When FeCr2SnO6 (R3) is calculated with r2SCAN+rVV10, the calculated Eg is 0.00 eV. We ran PET-MAD-S 1.6 (machine-learned potential) on orthorhombic As2GaIn (Pmn2_1) and found that its lattice thermal conductivity at room temperature, averaged over x, y and z is 15.91 W m-1 K-1 and its direction-averaged lattice contribution to the thermal conductivity at room temperature with every element isotopically pure is 16.01 W m-1 K-1. Experiment gives In0.5Ga0.5As (alloy, F-43m) a thermal conductivity of 0.05 W/(cm K) (polycrystal, lattice part, minimum of the alloy series).